Within DFT (PBEsol), SnAl₂O₅ in Cmcm (remark: doubtful) is found to have a hole mass (harmonic mean over directions) of 1.580 m_e.

SnAgCl₃ in P1 was studied in DFT (PBEsol) (remark: doubtful), where its hole mass (harmonic mean over directions) equals 1.274 m_e.

Zn₄Mg₂SeS₄Te in P3 was studied in hybrid DFT (HSE06), where its hole mass (harmonic mean over directions) equals 0.429 m_e, its shear modulus (Hill average) equals 25.41 GPa, its Young's modulus (Hill average) equals 66.98 GPa, its elastic constant C11 equals 99.82 GPa, its elastic constant C12 equals 48.64 GPa and its elastic constant C13 equals 38.26 GPa.

SnTiZrS₆ in P3m1 was studied in mTASK, where its hole mass (harmonic mean over directions) equals 1.143 m_e.

CdCs₂GeCl₆ in Fm3̄m was studied in DFT (PBEsol), where its hole mass (harmonic mean over directions) equals 0.575 m_e, its shear modulus (Hill average) equals 15.45 GPa, its Young's modulus (Hill average) equals 40.14 GPa, its elastic constant C11 equals 62.56 GPa and its elastic constant C12 equals 18.63 GPa.

CoNbSi in F4̄3m was studied in DFT-LDA, where its hole mass (harmonic mean over directions) equals 0.539 m_e.

Within DFT (PBEsol), LiNaKAsS₄ in I4̄ is found to have a hole mass (harmonic mean over directions) of 1.680 m_e, a highest zone-centre vibration of the computed cell of 400.9 cm⁻¹, an energy of mixing from KNa2AsS4 and KLi2AsS4 in the I-42m structure of -10.49 meV/atom, a shear modulus (Hill average) of 12.29 GPa, a Young's modulus (Hill average) of 31.89 GPa and a Poisson's ratio (Hill average) of 0.297.

Bi₂GaScS₆ in Pm was studied in WC, where its hole mass (harmonic mean over directions) equals 0.615 m_e.

Li2CdSiSe2Te2 in C2 was studied in DFT (r2SCAN), where its hole mass (harmonic mean over directions) equals 1.181 m_e.

Within HISS, Ga3AlSb3As in Cm is found to have a hole mass (harmonic mean over directions) of 0.148 m_e, a shear modulus (Hill average) of 41.14 GPa, a Young's modulus (Hill average) of 101.6 GPa, a highest zone-centre vibration of the computed cell of 346.4 cm⁻¹, a Poisson's ratio (Hill average) of 0.235 and a Vickers hardness (empirical estimate) of 6.212 GPa.

In2GaAl2N5 in I-4m2 was studied in DFT (PBEsol), where its hole mass (harmonic mean over directions) equals 0.339 m_e, its shear modulus (Hill average) equals 81.34 GPa, its Young's modulus (Hill average) equals 210.4 GPa, its elastic constant C11 equals 307.8 GPa and its elastic constant C12 equals 63.29 GPa.

Within AM05, AgRb₅O₂Te in P4/mmm (remark: doubtful) is found to have a hole mass (harmonic mean over directions) of 2.014 m_e.

YInCu2O4 in R-3m (1 + 1 superlattice) was studied in PBEsol+U, where its hole mass (harmonic mean over directions) equals 6.356 m_e.

Within r2SCAN+D3(BJ)-ATM, Na₂HOCl in P2₁/m (remark: doubtful) is found to have a hole mass (harmonic mean over directions) of 2.192 m_e.

PbInTlBr₂I₂ in Cm was studied in DFT-LDA, where its hole mass (harmonic mean over directions) equals 1.024 m_e.

Sr4SeSBr4 in C2/m was studied in r2SCAN+rVV10, where its hole mass (harmonic mean over directions) equals 1.016 m_e and its energy of mixing from Sr2SeBr2 and Sr2SBr2 in the R-3m structure equals 2.408 meV/atom.

BiCa₄Te₂Br in I4/mmm was studied in DFT-LDA, where its hole mass (harmonic mean over directions) equals 0.396 m_e.

Within hybrid DFT (HSE06), Ga₃AgLi₂O₆ in C2/m is found to have a hole mass (harmonic mean over directions) of 1.633 m_e and a highest zone-centre vibration of the computed cell of 717.7 cm⁻¹.

Within DFT (PBEsol), Al₃InP₃Sb in Pmm2 (remark: doubtful) is found to have a hole mass (harmonic mean over directions) of 0.253 m_e.

K₂TeBr₄I₂ in I4/m was studied in DFT-LDA, where its hole mass (harmonic mean over directions) equals 1.057 m_e.

MgK₂GeTe₄ in I4̄2m was studied in DFT (r2SCAN) (remark: doubtful), where its hole mass (harmonic mean over directions) equals 0.650 m_e.

Within BLYP, PdK₂Se₂ in Cmc2₁ (remark: doubtful) is found to have a hole mass (harmonic mean over directions) of 1.651 m_e.

Within DFT (PBEsol), SnSrCl₆ in Fm3̄m (remark: doubtful) is found to have a hole mass (harmonic mean over directions) of 2.166 m_e.

Within DFT (PBEsol), BaK₂O₂ in P3̄m1 (remark: doubtful: two programs disagree under PBEsol) is found to have a hole mass (harmonic mean over directions) of 2.607 m_e.

Within DFT (r2SCAN), CaSiPAs in I2₁2₁2₁ is found to have a hole mass (harmonic mean over directions) of 0.369 m_e.

SnBaSSe in Pmm2 was studied in DFT (r2SCAN), where its hole mass (harmonic mean over directions) equals 0.192 m_e.

Within PBEsol+U, VMgO₃ in Cmcm (remark: doubtful) is found to have a hole mass (harmonic mean over directions) of 6.133 m_e.

Within r2SCAN+D3(BJ)-ATM, CsClF6 in R-3 (remark: doubtful) is found to have a hole mass (harmonic mean over directions) of 4.304 m_e.

Within DFT (r2SCAN), AlGaB₂P₄ in Amm2 is found to have a hole mass (harmonic mean over directions) of 0.276 m_e.

Within DFT (r2SCAN), SiTeS in I212121 is found to have a hole mass (harmonic mean over directions) of 0.736 m_e, a highest zone-centre vibration of the computed cell of 503.1 cm⁻¹ and an energy of mixing from SiS2 and SiTe2 in the I-42d structure of 39.32 meV/atom.

Cd₂TeSe in P4̄m2 was studied in SCAN, where its hole mass (harmonic mean over directions) equals 0.187 m_e.

TaAlCa₂O₆ in Fm3̄m was studied in DFT (PBEsol) (remark: doubtful), where its hole mass (harmonic mean over directions) equals 1.115 m_e.